Computed values

| Formula | Symmetry | Method | Result |
|---|---|---|---|
| monoclinic LaGaOSeS | P2_1/m | HSE06 | shear modulus (Hill average) 36.20 GPa; Young's modulus (Hill average) 94.04 GPa; highest zone-centre vibration of the computed cell 689.8 cm⁻¹; energy of mixing from LaGaOS2 and LaGaOSe2 in the Pbcm structure 7.842 meV/atom; Poisson's ratio (Hill average) 0.299; longitudinal speed of sound in a polycrystal 4.684 km/s |
| rhombohedral strontium tin telluride (SrSnTe2) | R-3m | PET-OMat-S (machine-learned potential) | shear modulus (Hill average) 21.17 GPa; Young's modulus (Hill average) 52.91 GPa; elastic constant C11 59.83 GPa; elastic constant C12 16.97 GPa; elastic constant C13 26.66 GPa; elastic constant C33 57.32 GPa |
| trigonal Zn6S3Se2Te | P3m1 | MACE-MPA-0 (machine-learned potential) | shear modulus (Hill average) 24.88 GPa; Young's modulus (Hill average) 65.12 GPa; elastic constant C11 90.42 GPa; elastic constant C12 42.51 GPa; elastic constant C13 32.92 GPa; elastic constant C33 113.7 GPa |
| trigonal ordered FrZn0.5Cd0.5I3 | P-3m1 | PET-MAD-S 1.6 (machine-learned potential) | shear modulus (Hill average) 5.63 GPa; Young's modulus (Hill average) 14.79 GPa; elastic constant C11 26.62 GPa; elastic constant C12 9.00 GPa; elastic constant C13 3.89 GPa; elastic constant C33 32.79 GPa |
| hexagonal AgLa2C3O9F | P-6m2 | SevenNet-l3i5 (machine-learned potential) | shear modulus (Hill average) 26.84 GPa; Young's modulus (Hill average) 73.38 GPa; elastic constant C11 153.3 GPa; elastic constant C12 85.22 GPa; elastic constant C13 55.91 GPa; elastic constant C33 133.8 GPa |
| CdHg4Se5 | Imm2 | PBEsol | shear modulus (Hill average) 14.48 GPa; Young's modulus (Hill average) 39.72 GPa; Poisson's ratio (Hill average) 0.372; longitudinal speed of sound in a polycrystal 3.058 km/s; transverse speed of sound in a polycrystal 1.383 km/s; elastic Debye temperature 151.6 K |
| trigonal ordered Rb0.5Cs2.5P | P3m1 | PET-OMat-S (machine-learned potential) | shear modulus (Hill average) 2.55 GPa; Young's modulus (Hill average) 7.05 GPa; elastic constant C11 12.55 GPa; elastic constant C12 10.98 GPa; elastic constant C13 4.36 GPa; elastic constant C33 25.49 GPa |
| LaCuNiGe2 | I-4m2 | PET-OMat-S (machine-learned potential) | shear modulus (Hill average) 48.36 GPa; Young's modulus (Hill average) 124.7 GPa; elastic constant C11 167.3 GPa; elastic constant C12 52.06 GPa; elastic constant C13 75.32 GPa; elastic constant C33 146.2 GPa |
| Hf3Ru2Ni | P4/mmm | SevenNet-l3i5 (machine-learned potential) | shear modulus (Hill average) 33.82 GPa; Young's modulus (Hill average) 95.53 GPa; elastic constant C11 234.8 GPa; elastic constant C12 149.6 GPa; elastic constant C13 155.4 GPa; elastic constant C33 248.3 GPa |
| monoclinic palladium silver gold antimonide (Pd6AgAu3Sb2) | Cm | PET-MAD-S 1.6 (machine-learned potential) | shear modulus (Hill average) 31.38 GPa; Young's modulus (Hill average) 86.91 GPa; Poisson's ratio (Hill average) 0.385; longitudinal speed of sound in a polycrystal 3.608 km/s; transverse speed of sound in a polycrystal 1.560 km/s; elastic Debye temperature 204.2 K |
| half-Heusler ScPtSb | - | PET-OMAD-S (machine-learned potential) | shear modulus (Hill average) 53.28 GPa; Young's modulus (Hill average) 137.7 GPa; elastic constant C11 166.4 GPa; elastic constant C12 82.29 GPa; elastic constant C44 62.39 GPa; highest zone-centre vibration of the computed cell 247.4 cm⁻¹ |
| orthorhombic Sr-Cu-Ir-In compound Sr2CuIrIn4 | Amm2 | PET-OMat-S (machine-learned potential) | shear modulus (Hill average) 22.60 GPa; Young's modulus (Hill average) 58.82 GPa; Poisson's ratio (Hill average) 0.301; longitudinal speed of sound in a polycrystal 3.260 km/s; transverse speed of sound in a polycrystal 1.739 km/s; elastic Debye temperature 198.6 K |
| tetragonal Hf-Ag compound HfAg | P4/nmm | PET-OMAD-S (machine-learned potential) | shear modulus (Hill average) 54.46 GPa; Young's modulus (Hill average) 142.2 GPa; elastic constant C11 161.4 GPa; elastic constant C12 115.8 GPa; elastic constant C13 95.21 GPa; elastic constant C33 164.4 GPa |
| monoclinic Sn5GeAs6 | Cm | MACE-MPA-0+D3(BJ) (machine-learned potential) | shear modulus (Hill average) 17.03 GPa; Young's modulus (Hill average) 44.10 GPa; highest zone-centre vibration of the computed cell 242.2 cm⁻¹; energy of mixing from GeAs and SnAs in the C2/m structure 7.669 meV/atom; Poisson's ratio (Hill average) 0.295 |
| tetragonal Ta-Cu compound Ta3Cu | P4/mmm | PET-OMat-S (machine-learned potential) | shear modulus (Hill average) 57.10 GPa; Young's modulus (Hill average) 155.0 GPa; elastic constant C11 247.7 GPa; elastic constant C12 201.1 GPa; elastic constant C13 123.4 GPa; elastic constant C33 252.9 GPa |
| hexagonal Ti4N2PSe | P-6m2 | MACE-MPA-0 (machine-learned potential) | shear modulus (Hill average) 112.7 GPa; Young's modulus (Hill average) 283.5 GPa; elastic constant C11 330.0 GPa; elastic constant C12 117.8 GPa; elastic constant C13 140.1 GPa; elastic constant C33 302.5 GPa |
| rhombohedral Pb3Cd2S2Se3 | R3m | LDA | shear modulus (Hill average) 29.02 GPa; Young's modulus (Hill average) 76.29 GPa; elastic constant C11 106.4 GPa; elastic constant C12 49.21 GPa; elastic constant C13 52.99 GPa |
| orthorhombic La-Rh-Pt compound LaRhPt | Imma | MACE-MPA-0 (machine-learned potential) | shear modulus (Hill average) 37.79 GPa; Young's modulus (Hill average) 103.8 GPa; Poisson's ratio (Hill average) 0.373; longitudinal speed of sound in a polycrystal 3.902 km/s; transverse speed of sound in a polycrystal 1.754 km/s; elastic Debye temperature 218.2 K |
| LaAu2ZnSi | I-4m2 | PET-OMat-S (machine-learned potential) | shear modulus (Hill average) 21.94 GPa; Young's modulus (Hill average) 61.17 GPa; elastic constant C11 135.5 GPa; elastic constant C12 65.99 GPa; elastic constant C13 87.18 GPa; elastic constant C33 115.1 GPa |
| orthorhombic AgInSTe | I2_12_12_1 | PBEsol | shear modulus (Hill average) 14.49 GPa; Young's modulus (Hill average) 39.65 GPa; Poisson's ratio (Hill average) 0.368; longitudinal speed of sound in a polycrystal 3.504 km/s; transverse speed of sound in a polycrystal 1.600 km/s; elastic Debye temperature 176.7 K |
| hexagonal ordered Cs0.5Rb0.5YSe2 | P-6m2 | PET-OMAD-S (machine-learned potential) | shear modulus (Hill average) 22.00 GPa; Young's modulus (Hill average) 55.16 GPa; elastic constant C11 64.32 GPa; elastic constant C12 23.07 GPa; elastic constant C13 22.80 GPa; elastic constant C33 70.19 GPa |
| tetragonal Y2Sc2CSn2 | I4/mmm | PET-OMAD-S (machine-learned potential) | shear modulus (Hill average) 49.60 GPa; Young's modulus (Hill average) 121.6 GPa; elastic constant C11 164.5 GPa; elastic constant C12 42.86 GPa; elastic constant C13 25.44 GPa; elastic constant C33 150.6 GPa |
| rhombohedral rubidium thallium barium bromide (RbTlBa2Br6) | R3 | PET-OMat-S (machine-learned potential) | shear modulus (Hill average) 4.19 GPa; Young's modulus (Hill average) 11.41 GPa; elastic constant C11 21.00 GPa; elastic constant C12 13.42 GPa; elastic constant C13 11.16 GPa; elastic constant C33 15.06 GPa |
| cubic Zr-Mo-Pt compound Zr2MoPt | Fm-3m | PET-OMAD-S (machine-learned potential) | shear modulus (Hill average) 63.39 GPa; Young's modulus (Hill average) 169.0 GPa; elastic constant C11 262.1 GPa; elastic constant C12 121.8 GPa; elastic constant C44 59.24 GPa; Poisson's ratio (Hill average) 0.333 |
| monoclinic Ti-Ag compound Ti2Ag3 | C2/m | EAM (force field) | shear modulus (Hill average) 30.66 GPa; Young's modulus (Hill average) 84.22 GPa; Poisson's ratio (Hill average) 0.373; longitudinal speed of sound in a polycrystal 4.373 km/s; transverse speed of sound in a polycrystal 1.966 km/s; elastic Debye temperature 254.0 K |
| Sr2HfTe4 | Pbam | SevenNet-l3i5+D3(BJ) (machine-learned potential) | shear modulus (Hill average) 15.37 GPa; Young's modulus (Hill average) 40.58 GPa; Poisson's ratio (Hill average) 0.320; longitudinal speed of sound in a polycrystal 3.089 km/s; transverse speed of sound in a polycrystal 1.589 km/s; elastic Debye temperature 164.1 K |
| half-Heusler sodium zinc antimonide | - | PBEsol | shear modulus (Hill average) 27.23 GPa; Young's modulus (Hill average) 67.69 GPa; elastic constant C11 81.89 GPa; elastic constant C12 24.84 GPa; elastic constant C44 26.41 GPa; Poisson's ratio (Hill average) 0.243 |
| orthorhombic Hg3S2Se | Cmc2_1 | r²SCAN | shear modulus (Hill average) 13.96 GPa; Young's modulus (Hill average) 38.62 GPa; Poisson's ratio (Hill average) 0.383; longitudinal speed of sound in a polycrystal 3.118 km/s; transverse speed of sound in a polycrystal 1.357 km/s; elastic Debye temperature 151.7 K |
| cubic lithium beryllium phosphide (LiBeP) | F-43m | PET-OMAD-S (machine-learned potential) | shear modulus (Hill average) 68.59 GPa; Young's modulus (Hill average) 162.7 GPa; elastic constant C11 181.7 GPa; elastic constant C12 38.56 GPa; elastic constant C44 66.66 GPa; Poisson's ratio (Hill average) 0.186 |
| Ti4N2PAs | P-6m2 | PBEsol | shear modulus (Hill average) 126.2 GPa; Young's modulus (Hill average) 313.9 GPa; elastic constant C11 322.1 GPa; elastic constant C12 123.5 GPa; elastic constant C13 146.0 GPa; elastic constant C33 366.4 GPa |
| Sc4As3Se | Cmmm | MACE-MPA-0 (machine-learned potential) | shear modulus (Hill average) 58.11 GPa; Young's modulus (Hill average) 140.1 GPa; Poisson's ratio (Hill average) 0.206; longitudinal speed of sound in a polycrystal 5.672 km/s; transverse speed of sound in a polycrystal 3.453 km/s; elastic Debye temperature 414.3 K |
| tetragonal ordered Ag2S0.5Se0.5 | P4mm | PBEsol | shear modulus (Hill average) 9.77 GPa; Young's modulus (Hill average) 26.23 GPa; elastic constant C11 75.91 GPa; elastic constant C12 21.14 GPa; elastic constant C13 14.84 GPa |